Ge$_3$N$_4$ (I$\bar{4}$3d), Ga-for-Ge substitution, 1 in every 12 substituted / DFT-PBEsol / lattice constant a: 6.827 Å / mean distance from the doped site to its 4 nearest neighbours: 1.907 Å / change in volume per atom: 0.837 %
AuPt (P4/mmm), neutral Pt vacancy, Pt-rich limit, 32-atom supercell / MACE-MPA-0 (machine-learned potential) / formation energy: 0.62 eV
Pb2SnGeCl8 (Pm) / DFT-PBEsol (remark: doubtful: it includes the strain energy of another functional's geometry) / formation energy: -1.04 eV/atom
Nb$_3$AsP$_2$ (Imm2), Pb-for-As substitution (site 2 of 2), dopant: Pb, 25% / LAK / density of states within about 0.4 eV of the Fermi level: 0.293 states/eV per atom